DFT results

At the DFT (LDA) level, the Li2TlAsI6 (11-20) surface [R-3] (10.8 Å film) shows an electron affinity of 4.5 eV.
At the DFT-HSE06 level, a two-dimensional (2D) nanosheet of W2SeTe3 (remark: doubtful) shows an electron affinity of 3.7 eV.
At the DFT-PBEsol level, the PbSnSSe (10-10) surface [R-3m] (3.6 Å film) shows an electron affinity of 3.9 eV.
According to DFT-r2SCAN, the (001) surface of KAsF6 [C2/m] (16.8 Å film) has an electron affinity of 3.5 eV.
According to GAM, the KLiO (1 1 0) surface [Cmce] (12.8 Å film) has an electron affinity of 1.3 eV.
At the DFT (LDA) level, a (11-20) film of InAl2NAs2 (about 8 Å thick (on the ordered crystal's own axes)) shows an electron affinity of 4.6 eV.
At the sX-LDA level, a sheet of Al2Si2P3Br3 [P31m] (4 layers) (remark: doubtful) shows an electron affinity of 4.2 eV.
At the PBEsol+D3 level, the Ca5S4Se (0 1 0) surface [C2/m] (8.0 Å film) shows an electron affinity of 1.9 eV.
According to DFT-PBEsol, the AmI2 (0 0 1) surface [P21/c] (7.6 Å film) has an electron affinity of 3.9 eV.
According to vdW-DF3-opt1, the Hg4ZnSe2Te3 (1 0 0) surface [Imm2] (8.9 Å film) has an electron affinity of 4.7 eV.
According to DFT-HSE06, the (11-20) surface of BaHfAs2 [R-3m] (8.0 Å film) has an electron affinity of 2.9 eV.
At the r2SCAN-L level, a two-dimensional (2D) nanosheet of InSbS4 [P2/m] (3 layers) shows an electron affinity of 5.9 eV.